orthorhombic magnesium cadmium zinc selenide MgCdZn2Se4 (Pmm2, no. 25)
functional: r²SCAN
hole mass (harmonic mean over directions): 0.382 m_e

rock-salt calcium oxide
functional: HSE
hole mass (harmonic mean over directions): 0.839 m_e

Ga2Se2S (I41md)
functional: AM05
hole mass (harmonic mean over directions): 0.416 m_e

monoclinic BiLi2Sr2SbTe6 (Pm, no. 6), m/n superlattice, m = 1, n = 1
functional: GGA-PBEsol
hole mass (harmonic mean over directions): 0.537 m_e

hexagonal cesium manganese cadmium bromide Cs2MnCdBr6 (P-6m2, no. 187), m/n superlattice, m = 2, n = 2
functional: r²SCAN+rVV10
remark: not the ground state; doubtful
hole mass (harmonic mean over directions): 1.500 m_e

rhombohedral zinc hafnium oxide ZnHfO3 (R3c, no. 161)
functional: HSE
remark: doubtful
hole mass (harmonic mean over directions): 2.527 m_e

monoclinic SnSe (tin selenide) (P2_1/m, no. 11)
functional: r²SCAN+rVV10
hole mass (harmonic mean over directions): 0.127 m_e
lab value: SnSe (orthorhombic, distorted NaCl, Pnma): hole mass 0.15 m_e

orthorhombic SnMg2GeO6 (Amm2, no. 38), m/n superlattice, m = 2, n = 2
functional: r²SCAN
remark: doubtful
hole mass (harmonic mean over directions): 2.099 m_e

orthorhombic rubidium copper silver phosphide Rb4CuAgP2 (Amm2, no. 38), m/n superlattice, m = 2, n = 2
functional: GGA-PBEsol
hole mass (harmonic mean over directions): 1.799 m_e

monoclinic cesium potassium gold chloride CsKAu2Cl8 (C2, no. 5), m/n superlattice, m = 1, n = 1
functional: r²SCAN
remark: doubtful
hole mass (harmonic mean over directions): 3.439 m_e

monoclinic Na4SiGeO6 (Cm, no. 8), m/n superlattice, m = 1, n = 1
functional: SOGGA
hole mass (harmonic mean over directions): 3.656 m_e
shear modulus (Hill average): 31.14 GPa
Young's modulus (Hill average): 79.79 GPa
highest zone-centre vibration of the computed cell: 990.2 cm⁻¹
Poisson's ratio (Hill average): 0.281
longitudinal speed of sound in a polycrystal: 5.851 km/s

tetragonal Sc2Te3 (scandium(III) telluride) (I4_1md, no. 109)
functional: HSE
remark: doubtful
hole mass (harmonic mean over directions): 1.411 m_e

chalcopyrite zinc tin arsenide
functional: HSE
hole mass (harmonic mean over directions): 0.099 m_e
lab value: hole mass 0.5 m_e (effective mass from transport measurements)

trigonal sodium copper manganese telluride NaCuMnTe2 (P3m1, no. 156)
functional: r²SCAN
hole mass (harmonic mean over directions): 0.365 m_e
largest spin moment on one atom: 4.331 μB

trigonal silver gold aluminum sulfide AgAuAl2S4 (P3m1, no. 156), m/n superlattice, m = 3, n = 3
functional: GGA-PBEsol
remark: doubtful
hole mass (harmonic mean over directions): 0.998 m_e

AuGaS2 (I-42d)
functional: r²SCAN
hole mass (harmonic mean over directions): 0.194 m_e

rhombohedral HgCdC2N4 (R-3m, no. 166), m/n superlattice, m = 1, n = 1
functional: GGA-PBEsol
remark: doubtful
hole mass (harmonic mean over directions): 0.759 m_e

monoclinic silver indium gallium oxide Ag2InGaO4 (P2/c, no. 13), m/n superlattice, m = 2, n = 2
functional: HSE
remark: doubtful
hole mass (harmonic mean over directions): 1.131 m_e

hexagonal MgSrPH (P-6m2, no. 187)
functional: HSE
remark: doubtful: the cell's symmetry or starting geometry may have kept it from a lower structure
hole mass (harmonic mean over directions): 0.398 m_e

KCuC2 (P4/mmm)
functional: GGA-PBEsol
hole mass (harmonic mean over directions): 1.017 m_e
highest zone-centre vibration of the computed cell: 1960 cm⁻¹

trigonal lanthanum silver cadmium phosphide LaAgCdP2 (P3m1, no. 156)
functional: HSE
hole mass (harmonic mean over directions): 0.244 m_e

tetragonal InCuSeS (P-4, no. 81), m/n superlattice, m = 2, n = 2
functional: LDA+U
hole mass (harmonic mean over directions): 0.132 m_e

tetragonal MgGeSbAs (P-4, no. 81), m/n superlattice, m = 2, n = 2
functional: GGA-PBEsol
hole mass (harmonic mean over directions): 0.102 m_e

CaMg2Sb2 (I4/mmm)
functional: r²SCAN
remark: doubtful: the gap is so narrow that the bands may be inverted
hole mass (harmonic mean over directions): 0.294 m_e

BaSrTi2O6 (Pmm2), 2 + 2 superlattice
functional: GGA-PBEsol
remark: doubtful
hole mass (harmonic mean over directions): 1.259 m_e

delafossite silver aluminate (R-3m, no. 166)
functional: LDA
remark: doubtful
hole mass (harmonic mean over directions): 1.194 m_e

tetragonal InP (indium phosphide) (P4_2/mnm, no. 136)
functional: r²SCAN
hole mass (harmonic mean over directions): 0.241 m_e
lab value: InP (F-43m): hole mass 0.56 m_e (300 K)

hexagonal potassium indium oxide KInO2 (P6_3/mmc, no. 194)
functional: GGA-PBEsol
remark: doubtful
hole mass (harmonic mean over directions): 1.694 m_e

rhombohedral CsBrCl2 (cesium dichlorobromide) (R-3m, no. 166)
functional: r²SCAN
remark: doubtful
hole mass (harmonic mean over directions): 2.276 m_e

AlGaN2 (P3m1), 1 + 1 superlattice
functional: r²SCAN
remark: doubtful: two programs disagree under PBEsol
hole mass (harmonic mean over directions): 0.695 m_e

LiHg2InSe2S2 (C2), 1 + 1 superlattice
functional: rSCAN
hole mass (harmonic mean over directions): 0.298 m_e

trigonal sodium strontium selenide Na2SrSe2 (P-3m1, no. 164)
functional: HSE
hole mass (harmonic mean over directions): 1.321 m_e